First-principles data

## Mg4Ag3Ga (P4/mmm)
SevenNet-l3i5 (machine-learned potential) results
remark: without LO-TO splitting
ω_max(Γ): 211 cm⁻¹